At the r²SCAN level, Ni3Pt intermetallic in Cmcm, No. 63 shows a mean Bader charge (Ni) of 0.19 e and a mean Bader charge (Pt) of -0.57 e.
At the r²SCAN level, H3O13Zr2P3 in C2, No. 5 shows a mean Bader charge (Zr) of 2.83 e, a mean Bader charge (H) of 0.68 e, a mean Bader charge (P) of 3.91 e and a mean Bader charge (O) of -1.49 e.
According to r²SCAN+U, the thallium nickel indium fluoride TlNiInF6 in P312, No. 149 has a mean Bader charge (Tl) of 0.93 e, a mean Bader charge (Ni) of 1.49 e, a mean Bader charge (In) of 2.18 e and a mean Bader charge (F) of -0.77 e.
At the r²SCAN level, ScTa3Mn8 intermetallic in Cm, No. 8 shows a mean Bader charge (Sc) of 1.49 e, a mean Bader charge (Ta) of 0.50 e and a mean Bader charge (Mn) of -0.38 e.
According to r²SCAN, CsNaTiF6 in Pbcm has a mean Bader charge (Cs) of 0.95 e, a mean Bader charge (Na) of 0.91 e, a mean Bader charge (Ti) of 2.55 e and a mean Bader charge (F) of -0.73 e.
At the r²SCAN+rVV10 level, C4H8Br2O2Zn in P21/c, No. 14 shows a mean Bader charge (Zn) of 1.14 e, a mean Bader charge (H) of 0.08 e, a mean Bader charge (C) of 0.42 e, a mean Bader charge (O) of -1.12 e and a mean Bader charge (Br) of -0.60 e.
At the r²SCAN level, BaSr9Ca2 in P4/mmm shows a mean Bader charge (Ba) of 0.46 e, a mean Bader charge (Sr) of 0.23 e and a mean Bader charge (Ca) of -1.28 e.
At the r²SCAN level, the calcium ruthenium boride Ca2RuB10 in Pbam, No. 55 shows a mean Bader charge (Ca) of 1.51 e, a mean Bader charge (Ru) of -0.13 e and a mean Bader charge (B) of -0.29 e.
According to r²SCAN, La2In3 intermetallic in Fdd2, No. 43 has a mean Bader charge (La) of 1.30 e and a mean Bader charge (In) of -0.86 e.
According to r²SCAN, Ba2GeO4 (dibarium germanate) in P21/c, No. 14 has a mean Bader charge (Ba) of 1.60 e, a mean Bader charge (Ge) of 2.35 e and a mean Bader charge (O) of -1.39 e.
According to r²SCAN, NbRuZn4 intermetallic in F-43m, No. 216 has a mean Bader charge (Nb) of 1.07 e, a mean Bader charge (Ru) of -0.60 e and a mean Bader charge (Zn) of -0.12 e.
At the r²SCAN level, Tb3Ag3Ga8 in Immm shows a mean Bader charge (Tb) of 1.50 e, a mean Bader charge (Ag) of -0.43 e and a mean Bader charge (Ga) of -0.40 e.